Calculated properties

clean AlN(10-10) surface, F atom (in C4F3; bonded to C; F-C 1.30 Å) of reacted hexafluorobutadiene (split into 3 × F (on Al) and C4F3 (on Al and N)), surface coverage 1.08 nm⁻² / r²SCAN ΔSCF on r²SCAN+rVV10 geometries (remark: not checked against measurements; other products may be lower) / F 1s core-electron binding-energy shift relative to molecular C4F6 in the gas phase, F bound to C at 1.31 Å -2.82 eV / initial-state part of the F 1s shift (relative to F bonded to C in gaseous C4F6, F-C 1.31 Å) -1.19 eV / final-state (screening) part of the F 1s shift (relative to F bonded to C in gaseous C4F6, F-C 1.31 Å) -1.63 eV
gas-phase reaction Si(CH3)3(N(CH3)2) + CH3CH2OH → Si(CH3)3(OCH2CH3) + HN(CH3)2 / PW6B95-D3(BJ)//ωB97X-D3(BJ) (remark: the same calculation in ωB97M-V missed its lab check on activation energies) / enthalpy of the singlet transition state relative to the separated reactants at 298 K 75.3 kJ/mol
Zr2Al2O7 in non-crystalline form, reaction Al-O + H2 → Al-H + H-O of one molecule with one Al-O bond, for a representative 1.73 Å bond between the Al under attack (bound to 4 O) and the leaving-group O (bound to 2 Al and 1 Zr, at 117° and 130° to the bond) / r²SCAN+rVV10 (remark: a learned potential made the glass; the attacked bond doesn't fully break) / ΔZPE of reaction (vs. free molecule + bare glass) 0.25 eV
dissociation of adsorbed H2O into adsorbed OH and H on Cl-precovered Mo(110) (8.9 Cl atoms per nm²), cell cross-section 1.12 nm^2 / optB88-vdW//rev-vdW-DF2 (remark: not checked against measurements; the layer rearranges into a higher form than its reference, and a lower one may exist) / energy of reaction with all species adsorbed separately -0.69 eV
the aqueous cleavage of the Si-O bond of SiF3-OSiH3 (a cluster model of SiO2) by OH⁻, no further explicit waters, etchant at 1 mol/L, associative path / PBE0-D3(BJ)/SMD//B3LYP-D4 (remark: this method missed its lab check; with so few waters the barrier may be far off) / activation free energy at 25 °C (largest rise from the reactants or any earlier minimum) 87.6 kJ/mol / log10 k (Eyring, per bond, k in s⁻¹, 25 °C, 1 M etchant) -2.6
inverse spinel Zn2SnO4 [P4122], fluorine-for-oxygen substitution, Wyckoff site 8d, coordinated by 3 Zn and 1 Sn at an average distance of 2.04 Å, chemical potentials fixed at their pure-element values / rev-vdW-DF2 with HSE06 band edges (remark: not checked against measurements) / defect formation energy E^f for a mid-gap Fermi level -1.64 eV / equilibrium charge state for a mid-gap Fermi level 1 e
the reaction cod* → cyclo[CH2CH2CHCHCH2CHCHCH]* + H* on Rh(100), cod: 1,5-cyclooctadiene / optB88-vdW//rev-vdW-DF2 (remark: not checked against measurements) / energy of reaction with all species adsorbed separately -0.49 eV
a Si dangling bond (backed by three C) near the interface of SiO2 on 4H-SiC(11-20), 0.8 Å into the 4H-SiC from interface 1, total charge 0, reaction: Si-H + H′2 → Si-H′ + HH′ / r²SCAN + harmonic transition-state theory (remark: one path at one site in one model; an end point may not be fully relaxed; only H's modes are counted; no tunnelling; the same calculation in HSE06 missed its lab check) / hydrogen-to-deuterium isotope effect on the forward reaction rate at 125 °C 1.8 / hydrogen-to-deuterium isotope effect on the forward reaction rate at 400 °C 1.9
O-site N with added F close to the a-HfO2/a-In2O3 interface, 2.3 Å deep in a-In2O3, measured from interface 1 / DFT-HSE06 (remark: one site in one model) / total spin moment in charge state +3 1 μ_B / largest Hirshfeld-projected spin on any one atom, an N atom, charge state +3 0.52 μ_B
Si, nitrogen at an interstitial site, charge-neutral, 1 unpaired spin / HSE06 (partly with r²SCAN force constants) + T-matrix (remark: not checked against measurements; leaves out scattering by the defect's spin or reorientation; from a small supercell, whose images affect the defect strongly) / lowest-lying phonon scattering resonance frequency, phase-shift derived, sharp or broad 3.3 THz
bixbyite In2O3, selenium-for-oxygen substitution, total magnetic moment 1 μB for q = +3 and 0 μB for q = +2, metastable configuration at q = +2 / DFT-HSE06 (remark: it has rearranged away from the named sites; one charge is never the lowest (negative U)) / ΔQ in the one-dimensional configuration coordinate diagram (+3/+2) 5.75 amu^½ Å / maximum ionic displacement between the +3 and +2 charge states 0.38 angstrom
amorphous In-Ga-Zn-O (In:Ga:Zn = 1:3:6), Zn atom (bonded to 4 O; 3.40 Å from the defect) at interstitial H (charge +1; as a hydroxyl; nearest metals Zn at 2.3 Å, Ga at 2.5 Å, Ga at 2.6 Å, Zn at 2.7 Å and Ga at 3.1 Å) / DFT-r2SCAN (remark: such values missed their lab check; a learned potential made the glass) / electric quadrupole interaction constant C_Q(⁶⁷Zn) 18.8 MHz / quadrupole asymmetry parameter η 0.61
aqueous silicon–hydrogen bond oxidation in the SiH(SiH3)(OH)–H cluster model of Si with HO2⁻ as the oxidant, stepwise oxidation mechanism, 3 additional explicit waters, etchant concentration 1 mol/L / PBE0-D3(BJ)/SMD//B3LYP-D4 (remark: this method missed its lab check; the change with temperature is unreliable) / log10 k (Eyring, per bond, k in s⁻¹, 80 °C, 1 M etchant) 5.1
a CuInP2S6-type monolayer of AgScP2S6, in a form with no polar shift, on the polar form's lattice / DFT-r2SCAN (remark: not checked against measurements; it has no polar well) / energy difference from the polar phase 0.07 meV per 10-atom cell
M-phase (P21/c) HfO2 (001) film with 6 layers of metal ions and vacuum on both sides, (2×1) surface supercell, unpassivated, 1 Nb_Hf + 1 N_O per 53 Å², dopants in the top cation layer / one-shot HSE06 on r²SCAN+rVV10 orbitals and geometries (remark: not checked against measurements; the k-mesh can miss a band edge) / depth of the valence band maximum below the vacuum level of the face near the dopants 7.95 eV / ionization potential on the side away from the dopants 7.95 eV / electron affinity χ on the dopant side 3.13 eV / electron affinity χ on the far side of the film 3.13 eV / calculated band-gap energy (counting any surface states) 4.8 eV
RuF5 adsorbed on Ru/Si-terminated CsCl-type RuSi(110) precovered with 7.2 CH3 per nm², cell cross-section 0.97 nm^2 / RPBE//rev-vdW-DF2 (remark: the same calculation in rev-vdW-DF2 missed its lab check on clean surfaces; the surface itself rearranges; the layer rearranges into a higher form than its reference, and a lower one may exist; an adsorbed state may be short-lived) / adsorption energy difference from the bare surface (positive if weaker) 3.02 eV